{"formula": "amorphous InGaZnO4 of low density (4.75 g/cm³)", "case": "O atom (bonded to 3 Zn at 1.84 to 1.96 Å), defect-free, quenched sample 6", "xc": "HSE06 on r2SCAN geometries", "remark": "such values missed their lab check; a learned potential made the glass", "quadrupole coupling C_Q of ¹⁷O [MHz]": 4.80}